Computed values

Zn3PbO4 (R3m) was studied in rev-vdW-DF2, where its hole effective mass mh* harmonically averaged over directions equals 0.585 m_e.
InGaAl2O6 (P-3m1) was studied in WC, where its hole effective mass mh* harmonically averaged over directions equals 1.454 m_e.
SnGe3SeTe3 (Cm) was studied in LDA (remark: doubtful: the gap is so narrow that the bands may be inverted), where its hole effective mass mh* harmonically averaged over directions equals 0.294 m_e.
SnGeSi2O8 (P1) was studied in r²SCAN (remark: doubtful), where its hole effective mass mh* harmonically averaged over directions equals 6.058 m_e.
Within LDA (VWN), YInAlN3 (P3m1) is found to have a hole effective mass mh* harmonically averaged over directions of 0.714 m_e.
CaC2-type BaO2 (sheared by +3.6% between the [001] and [100] axes) was studied in GGA-PBE, where its hole effective mass mh* harmonically averaged over directions equals 2.950 m_e, its energy relative to the unstrained structure equals 1.941 meV per atom and its shear stress component equals 1.031 GPa.
NaLiTa2O6 (R32) (+4.5% uniaxial strain along [1-100], other dimensions held) was studied in GGA-PBE (remark: doubtful), where its hole effective mass mh* harmonically averaged over directions equals 3.539 m_e.
Ge2N2O (Cmc21) ((001)-plane biaxial strain: +3%) was studied in GGA-PBE (remark: doubtful), where its hole effective mass mh* harmonically averaged over directions equals 2.654 m_e and its energy relative to the unstrained structure equals 15.04 meV per atom.
Within GLLB-SC, GaAlN2 (Pmn21) ((100) biaxial strain, ε∥ = +3%, ε⊥ = 0) is found to have a hole effective mass mh* harmonically averaged over directions of 0.639 m_e.
NaLiBr2 (P4/mmm) was studied in LDA, where its hole effective mass mh* harmonically averaged over directions equals 0.830 m_e, its GH equals 17.20 GPa, its VRH Young's modulus equals 43.12 GPa, its second-order elastic constant C11 equals 51.25 GPa and its second-order elastic constant C12 equals 23.77 GPa.
Within LAK, Ag2SnWO6 (R-3) is found to have a hole effective mass mh* harmonically averaged over directions of 2.022 m_e.
A 2D sheet of PtZrTiS6 was studied in GLLB-SC, where its hole effective mass mh* harmonically averaged over directions equals 0.442 m_e.
A 2D sheet of NbReS4 (under an in-plane biaxial strain of +0.8%) was studied in GGA-PBEsol, where its hole effective mass mh* harmonically averaged over directions equals 1.685 m_e.
Mg4Al6O12S (I-43m) (fixed Cd4Al6O12S cell) was studied in r²SCAN (remark: doubtful), where its hole effective mass mh* harmonically averaged over directions equals 8.117 m_e.
CSi3O8 (C2/m) was studied in GGA-PBE, where its hole effective mass mh* harmonically averaged over directions equals 1.489 m_e.
Within RPBE, Pb2ScSbO6 (Amm2) is found to have a hole effective mass mh* harmonically averaged over directions of 1.601 m_e.